First-principles data

## Ba2LaRuO6 (No. 12)
DFT-r2SCAN results
electron effective mass along b: 0.71 m₀
electron effective mass along the c axis: 0.79 m₀